Calculated properties

H/Si(100)-(2×1) (1 ML, one H per dimer atom), O atom (in C5H13O2Si; bonded to C and Si; one of 2 alike) of the adsorbed product of the step Si-H* + Si(nPr)(OMe)3 → Si-Si(nPr)(OMe)2* + MeOH, coverage 0.85 per nm²
functional: r²SCAN ΔSCF on r²SCAN+rVV10 geometries
remark: not checked against measurements; the product may have lower forms
core-level O 1s binding-energy shift (relative to O bonded to C and Si in gaseous Si(nPr)(OMe)3): -1.14 eV
initial-state part of the O 1s shift (relative to O bonded to C and Si in gaseous Si(nPr)(OMe)3): 0.52 eV
final-state (screening) part of the O 1s shift (relative to O bonded to C and Si in gaseous Si(nPr)(OMe)3): -1.66 eV

dissociative attachment process e + SnCl2Br → Br⁻ + SnCl2 in the gas phase
functional: CCSD(T)//ωB97X-D3(BJ)
remark: not checked against measurements
thermochemical threshold energy at 0 K: -2.00 eV

single copper adatom on Cu(110) under a 1.5% biaxial compressive strain
functional: r²SCAN+rVV10
remark: not checked against measurements
hopping diffusion barrier in the easiest direction: 0.329 eV
hopping diffusion barrier in the second easiest direction: 1.303 eV
barrier for exchange with a surface atom: 0.331 eV

(111) face of bare gold, ordered monolayer of the carboxylic acid C9H18O2 (R-COOH → RCOO* + ½ H2, R = octyl), 3.92 molecules per nm², 2 per cell
functional: optB88-vdW on rev-vdW-DF2 geometries
remark: not checked against measurements; without the herringbone reconstruction
reaction energy per molecule (from the uncoated surface and the gas, negative if favourable): -0.65 eV

a-Si2N2O surface with 1.7 NH2 nm⁻², 3.4 OH nm⁻² and 3.4 NH nm⁻², tricarbonyl(trimethylenemethane)ruthenium adsorbed on a full inhibitor layer of (dimethylamino)trimethylsilane (bound by SiMe3(NMe2) + H* → SiC3H9* + C2H7N; 2.5 per nm²), less one molecule per cell,, 1.18 nm² cell
functional: transition-state theory on optB88-vdW//r²SCAN+rVV10
remark: not checked against measurements; one patch of a glass that a learned potential made; the slab has a lower form; with estimated vibrations
Arrhenius activation energy of molecular desorption (250 °C): 0.68 eV
log10 of the rate constant of molecular desorption in s⁻¹ (150 °C): 9.5
log10 of the rate constant of molecular desorption in s⁻¹ (250 °C): 11.1
log10 of the rate constant of molecular desorption in s⁻¹ (350 °C): 12.1

[Mn(NH3)(H2O)6]²⁺ complex in water, pentagonal bipyramidal, sextet
functional: ωB97M-V/SMD//B3LYP-D4 with no outer waters
Wiberg bond order from Mn to ammonia: 0.22
lowest Wiberg bond order from Mn to water: 0.09
highest Wiberg bond order from Mn to water: 0.15

*CCN → *C2 + *N on the Al/Ir-terminated IrAl(110) facet
functional: optB88-vdW//rev-vdW-DF2
remark: not checked against measurements
reaction energy (each species adsorbed separately): -0.14 eV

wurtzite zinc(II) oxide (P63mc, no. 186), substitutional Mg on the Zn site, neutral, 1e20 defects/cm³
functional: PBEsol (partly with r²SCAN force constants) + T-matrix and Boltzmann transport
remark: the same calculation in r2SCAN missed its lab check
mean phonon-defect scattering rate (1.5 THz): 0.42 ns⁻¹
mean phonon-defect scattering rate (2 THz): 1.3 ns⁻¹
mean phonon-defect scattering rate (3 THz): 12 ns⁻¹
mean phonon-defect scattering rate (4 THz): 31 ns⁻¹

amorphous InGaZnO4 quenched at 3 K/ps, In atom (neighbours O at 2.00, 2.06 and 2.23 Å; H at 1.83 Å; nearest metal Zn at 3.24 Å; 1.83 Å from the defect) at an O vacancy holding one H (charge +1; as H on metal; the missing O was bonded to 2 In and 1 Zn; nearest metals Zn at 2.1 Å, In at 2.1 Å, In at 2.1 Å, Ga at 3.0 Å and Zn at 3.5 Å)
functional: DFT-r2SCAN
remark: such values missed their lab check, which had only other elements; a learned potential made the glass
quadrupole coupling C_Q of ¹¹⁵In: -346 MHz
field-gradient asymmetry η: 0.73

Si-Sn bond oxidation in an aqueous medium with H2O2 as the oxidizing agent (SiGeSn represented by a Si(OH)3-SnH3 cluster), 3 further explicit waters, etchant at 1 mol/L, multistep oxidation
functional: PBE0-D3(BJ)/SMD//B3LYP-D4
remark: this method missed its lab check
Gibbs energy of the reactant complex relative to the separated reactants (25 °C): 18.2 kJ/mol
Gibbs energy of the first intermediate relative to the separated reactants (adduct, 25 °C): 57.5 kJ/mol
Gibbs energy of the second transition state relative to the separated reactants (Si-Sn breaks and H transfer, 25 °C): 62.9 kJ/mol
Gibbs energy of the second intermediate relative to the separated reactants (with the bond broken and a new group on the center, 25 °C): 31.1 kJ/mol
Gibbs energy of the third transition state relative to the separated reactants (Sn-O forms, O-O breaks and H transfer, 25 °C): 60.3 kJ/mol
Gibbs energy of the product complex relative to the separated reactants (25 °C): -442.0 kJ/mol

zirconium monocarbide (Fm-3m, no. 225), substitutional Ru on the C site
functional: optB86b-vdW on r²SCAN geometries
remark: not checked against measurements
solution energy (against bulk Ru and diamond): 6.29 eV

one hafnium adatom on unsupported graphene with a 555–777 reconstructed divacancy
functional: r²SCAN+rVV10
remark: this method missed its lab check
binding energy (at its deepest site, against the free atom, positive if bound): 4.05 eV
energy relative to the free atom (at the transition state for passing through): -0.58 eV
energy relative to bulk Hf (at its deepest site): 2.64 eV
energy relative to bulk Hf (at the transition state for passing through): 6.11 eV
energy relative to an adatom on the pristine sheet (at its deepest site): -2.41 eV
energy relative to an adatom on the pristine sheet (at the transition state for passing through): 1.06 eV

interstitial F in amorphous In-Ga-Zn-O with an In:Ga:Zn atomic ratio of 3:2:1, charge -1, as a fluoride ion, with F bonded to In at 2.11 Å, Zn at 2.23 Å, In at 2.28 Å, Zn at 2.37 Å
functional: DFT-r2SCAN
remark: a learned potential made the glass
highest harmonic wavenumber of the defect's atoms, with the host held: 435 cm-1
Bader charge of that F: -0.79 e

an isolated pair of neutral Si and Se atoms, lowest electronic state found, the interaction energy over the bare nuclei's repulsion
functional: scalar-relativistic r²SCAN
remark: not checked against measurements
screening function (0.2 Å apart): 0.263
screening function (0.25 Å apart): 0.206
screening function (0.3 Å apart): 0.160
screening function (0.35 Å apart): 0.127
screening function (0.4 Å apart): 0.102
screening function (0.45 Å apart): 0.0844

hydroxylated m-HfO2(-111) with terminal and bridging OH coverages of 2.3 and 2.3 nm⁻², surface Hf atom (bonded to 6 O, and to C of the adsorbate; 1.6 Å below the adsorbate-free surface's top heavy atom) beside intact adsorbed (2,4-dimethylpentadienyl)(ethylcyclopentadienyl)ruthenium, coverage 0.76 per nm²
functional: PBEsol ΔSCF on r²SCAN+rVV10 geometries
remark: its lab check passed, but had no case like this; less sure for a transition metal in a compound
core-level Hf 4f7/2 binding-energy shift (relative to the substrate's own line): 0.14 eV

*CoCl2 → *CoCl + *Cl on the Co/Si-terminated CoSi2(110) facet
functional: r²SCAN+rVV10//rev-vdW-DF2
remark: the same calculation in rev-vdW-DF2 missed its lab check; it probably has a faster way to split
activation barrier from the adsorbed reactant: 0.10 eV
energy of the transition state relative to the gas-phase reactant: -2.84 eV